Computed values

ωB97M-V//ωB97X-D3(BJ) predicts that the gas-phase dissociative electron attachment e⁻ + RuEt(CO)2 → RuEt(CO)⁻ + CO (remark: not checked against measurements; unsure, as CCSD(T) disagrees; a ground state's spin is unsure) has a reaction threshold energy from thermochemistry at 0 K of 1.04 eV.

B2GP-PLYP-D3(BJ)//ωB97X-D3(BJ) predicts that the gas-phase dissociative electron attachment e⁻ + HfMeF2 → HfMeF⁻ + F (remark: not checked against measurements) has a reaction threshold energy from thermochemistry at 0 K of 6.28 eV.

CCSD(T)//ωB97X-D3(BJ) gives the gas-phase dissociative electron attachment e⁻ + SnMe2(OH)2 → SnMe(OH)2⁻ + CH3 (remark: not checked against measurements) a reaction threshold energy from thermochemistry at 0 K of 0.61 eV.

B2GP-PLYP-D3(BJ)//ωB97X-D3(BJ) predicts that Cl⁻ formation via the gas-phase ion-pair process BCl + e → Cl⁻ + B⁺ + e (remark: not checked against measurements) has a reaction threshold energy from thermochemistry at 0 K of 10.09 eV.

PBE0-D3(BJ)//ωB97X-D3(BJ) gives the gas-phase ion-pair formation e⁻ + BCl2(NCO) → BCl(NCO)⁺ + Cl⁻ + e⁻ (remark: not checked against measurements) a reaction threshold energy from thermochemistry at 0 K of 8.51 eV.

PBE0-D3(BJ)//ωB97X-D3(BJ) gives the gas-phase dissociative ionization e⁻ + TaCl4(NEt2) → TaCl4 + NEt2⁺ (rearranged) + 2 e⁻ (remark: not checked against measurements) a reaction threshold energy from thermochemistry at 0 K of 8.39 eV.

PBE0-D3(BJ)//ωB97X-D3(BJ) predicts that the gas-phase dissociative ionization e⁻ + CF2Br → CFBr⁺ + F + 2 e⁻ (remark: not checked against measurements) has a reaction threshold energy from thermochemistry at 0 K of 13.85 eV.

B2GP-PLYP-D3(BJ)//ωB97X-D3(BJ) gives gas-phase dissociative attachment (e + TiCl₂(OH) → OH⁻ + TiCl₂) (remark: not checked against measurements) a reaction threshold energy from thermochemistry at 0 K of 3.22 eV.

B2GP-PLYP-D3(BJ)//ωB97X-D3(BJ) predicts that the gas-phase dissociative ionization e⁻ + InMe3(PMe3) → InMe2(PMe3) + CH3⁺ + 2 e⁻ (remark: not checked against measurements) has a reaction threshold energy from thermochemistry at 0 K of 12.53 eV.

CCSD(T)//ωB97X-D3(BJ) predicts that the gas-phase dissociative ionization e⁻ + SbH3 → SbH2 + H⁺ + 2 e⁻ (remark: not checked against measurements) has a reaction threshold energy from thermochemistry at 0 K of 16.38 eV.

CCSD(T)//ωB97X-D3(BJ) predicts that the ionizing collision of an electron with a free ZrOI molecule producing ZrO + I⁺ + 2e (remark: not checked against measurements; some of this molecule's thresholds have a large triples correction; includes a large, rough spin-orbit shift; a ground state's spin is unsure) has a reaction threshold energy from thermochemistry at 0 K of 13.52 eV.

B2GP-PLYP-D3(BJ)//ωB97X-D3(BJ) predicts that the gas-phase ion-pair formation e⁻ + MoHCl4 → MoHCl3⁺ + Cl⁻ + e⁻ (remark: not checked against measurements) has a reaction threshold energy from thermochemistry at 0 K of 7.64 eV.

r²SCAN-D4//ωB97X-D3(BJ) predicts that the gas-phase dissociative ionization e⁻ + AlCl3(NMe3) → AlCl3 + NMe3⁺ + 2 e⁻ (remark: not checked against measurements) has a reaction threshold energy from thermochemistry at 0 K of 9.31 eV.

B2GP-PLYP-D3(BJ)//ωB97X-D3(BJ) gives the gas-phase dissociative ionization e⁻ + PtOCl2 → PtOCl⁺ + Cl + 2 e⁻ (remark: not checked against measurements; a ground state's spin is unsure) a reaction threshold energy from thermochemistry at 0 K of 12.62 eV.

ωB97M-V//ωB97X-D3(BJ) predicts that the ionizing collision of an electron with a free MnS₂ molecule producing MnS + S⁺ + 2e (remark: not checked against measurements; spin-contaminated) has a reaction threshold energy from thermochemistry at 0 K of 13.40 eV.

r²SCAN-D4//ωB97X-D3(BJ) gives the gas-phase ion-pair dissociation e⁻ + SnF₃Br → SnF₃⁺ + Br⁻ + e⁻ (remark: not checked against measurements) a reaction threshold energy from thermochemistry at 0 K of 9.89 eV.

ωB97M-V//ωB97X-D3(BJ) gives the gas-phase dissociative ionization e⁻ + CoI(CO)3 → Co(CO)3 + I⁺ + 2 e⁻ (remark: not checked against measurements; includes a large, rough spin-orbit shift; a ground state's spin is unsure) a reaction threshold energy from thermochemistry at 0 K of 12.78 eV.

B2GP-PLYP-D3(BJ)//ωB97X-D3(BJ) gives gas-phase dissociative attachment (e + GeF(NH₂)₃ → NH₂⁻ + GeF(NH₂)₂) (remark: not checked against measurements) a reaction threshold energy from thermochemistry at 0 K of 3.15 eV.

ωB97M-V//ωB97X-D3(BJ) gives the gas-phase ion-pair dissociation e⁻ + IrO₂ → IrO⁺ + O⁻ + e⁻ (remark: not checked against measurements; unsure, as CCSD(T) disagrees; includes a large, rough spin-orbit shift) a reaction threshold energy from thermochemistry at 0 K of 13.12 eV.

B2GP-PLYP-D3(BJ)//ωB97X-D3(BJ) gives the gas-phase dissociative ionization e⁻ + WOCl4(OMe2) → WOCl3(OMe2) + Cl⁺ + 2 e⁻ (remark: not checked against measurements) a reaction threshold energy from thermochemistry at 0 K of 15.63 eV.

r²SCAN-D4//ωB97X-D3(BJ) gives the gas-phase dissociative ionization e⁻ + W(OMe)2 → W(OMe)⁺ + OCH3 + 2 e⁻ (remark: not checked against measurements; a ground state's spin is unsure) a reaction threshold energy from thermochemistry at 0 K of 11.69 eV.

B2GP-PLYP-D3(BJ)//ωB97X-D3(BJ) predicts that the gas-phase dissociative electron attachment e⁻ + AlCpMe2 → AlMe2⁻ + Cp (remark: not checked against measurements) has a reaction threshold energy from thermochemistry at 0 K of 2.58 eV.

CCSD(T)//ωB97X-D3(BJ) predicts that the reaction TeI₄(g) + e⁻ → TeI₃⁻(g) + I(g) (remark: not checked against measurements) has a reaction threshold energy from thermochemistry at 0 K of -2.77 eV.

ωB97M-V//ωB97X-D3(BJ) gives the gas-phase dissociative electron attachment e⁻ + MnO(OH)2 → Mn(OH)2 + O⁻ (remark: not checked against measurements; the double hybrid and the other functionals disagree) a reaction threshold energy from thermochemistry at 0 K of 1.40 eV.

r²SCAN-D4//ωB97X-D3(BJ) gives the gas-phase dissociative ionization e⁻ + Ag(dmae) → Ag + dmae⁺ (rearranged) + 2 e⁻ (dmae: 2-dimethylaminoethoxo) (remark: not checked against measurements) a reaction threshold energy from thermochemistry at 0 K of 7.13 eV.

r²SCAN-D4//ωB97X-D3(BJ) gives the gas-phase dissociative ionization e⁻ + GeCl2(OiPr) → GeCl(OiPr)⁺ + Cl + 2 e⁻ (remark: not checked against measurements) a reaction threshold energy from thermochemistry at 0 K of 11.20 eV.

ωB97M-V//ωB97X-D3(BJ) predicts that the gas-phase dissociative ionization e⁻ + Te(OMe) → Te + OCH3⁺ (rearranged) + 2 e⁻ (remark: not checked against measurements) has a reaction threshold energy from thermochemistry at 0 K of 9.24 eV.

PBE0-D3(BJ)//ωB97X-D3(BJ) gives the gas-phase dissociative electron attachment e⁻ + GeMe(NH2)2 → GeMe(NH2) + NH2⁻ (remark: not checked against measurements) a reaction threshold energy from thermochemistry at 0 K of 1.38 eV.

CCSD(T)//ωB97X-D3(BJ) gives the gas-phase dissociative ionization e⁻ + MoO(OH)2 → Mo(OH)2 + O⁺ + 2 e⁻ (remark: not checked against measurements; a large triples correction; a ground state's spin is unsure) a reaction threshold energy from thermochemistry at 0 K of 20.31 eV.

CCSD(T)//ωB97X-D3(BJ) predicts that the gas-phase dissociative ionization e⁻ + BCl2(NEtMe) → BCl2⁺ + NEtMe + 2 e⁻ (remark: not checked against measurements) has a reaction threshold energy from thermochemistry at 0 K of 12.73 eV.

PBE0-D3(BJ)//ωB97X-D3(BJ) predicts that the gas-phase dissociative ionization e⁻ + CrO2HEt → Cr(O)HEt⁺ (rearranged) + O + 2 e⁻ (remark: not checked against measurements; the double hybrid and the other functionals disagree) has a reaction threshold energy from thermochemistry at 0 K of 11.09 eV.

B2GP-PLYP-D3(BJ)//ωB97X-D3(BJ) gives the gas-phase dissociative ionization e⁻ + NiHBr → NiBr + H⁺ + 2 e⁻ (remark: not checked against measurements) a reaction threshold energy from thermochemistry at 0 K of 15.36 eV.